DFT results

Within DFT (r2SCAN), the Sr-Zr-Pt compound SrZrPt (F-43m) is found to have a width of the transparency window above the lowest plasmon of 0.00 eV, a photon-energy span of the hyperbolic band of 0.00 eV, a CIELAB chroma C*ab of 16, a CIE 1976 lightness (L*) of 74, an a* (CIE 1976 L*a*b*) of 12 and a b* of 11.
Within DFT (r2SCAN), radium strontium hafnium oxide (RaSrHf2O6) (Cmcm) is found to have a volume per atom of 14.4 Å^3/atom.
Within Boltzmann equation in PBEsol, CeTh2O4S2 (I4/mmm) (temperature: 300) is found to have an isotropic average of κph at T = 300 K from the Peierls-Boltzmann equation at the PBEsol level of 10.09 W m⁻¹ K⁻¹.
the Sc-Be-Zn compound ScBeZn (Imma) was studied in DFT-PBE, where its magnetic moment per atom equals 0.00 μ_B/atom.
Within DFT (r2SCAN), HLaLiSb (P3m1) is found to have a magnetic moment per atom of 0.00 μ_B/atom.
potassium niobium oxide (KNbO3) (Amm2) was studied in r2SCAN, static, by perturbation theory, where its powder-averaged static SHG coefficient equals 14.68 pm/V and its maximum co-polarised NLO coefficient d in the static limit equals 20.21 pm/V.
the Ba-Rh-Bi compound Ba2Rh3Bi (R-3m) was studied in DFT (r2SCAN), where its formation energy per atom equals -0.36 eV atom⁻¹.
NOSc2 (R-3m) (element: Sc) was studied in PBEsol, harmonic, where its softest optical mode frequency at q = 0 in GGA-PBEsol (negative if unstable) equals 239 cm^-1, its GGA-PBEsol frequency of the top Gamma-point phonon excluding the LO shift equals 544 cm^-1, its lowest phonon frequency at cell-doubling q-points (PBEsol, negative if imaginary) equals 145 cm^-1, its PBEsol minimum phonon frequency ω_min (negative if imaginary, otherwise set to 0) equals 0 cm^-1, its PBEsol highest phonon frequency ω_max equals 564 cm^-1 and its average phonon frequency (PBEsol) equals 360 cm^-1.